Simulation summary

When tetragonal NaLaVO<sub>4</sub> in P4/nmm is calculated with TM (remark: not the ground state), the highest spin moment of any atom is 0.923 μ_B.
When rhombohedral BaVF<sub>6</sub> in R-3m is calculated with WC, the highest spin moment of any atom is 0.922 μ_B.
We ran SCAN0 on rhombohedral BaSrLaRuO<sub>6</sub> in R3 (remark: not the ground state) and found that its highest spin moment of any atom is 2.245 μ_B.
When rhombohedral cesium hexafluoroosmate(V) (CsOsF<sub>6</sub>) in R-3 (uniaxial strain ε = -3% along [1-100]) is calculated with DFT-r2SCAN, the highest spin moment of any atom is 1.673 μ_B, the strain energy is 1.542 meV/atom and the tension-positive uniaxial stress is -0.996 GPa.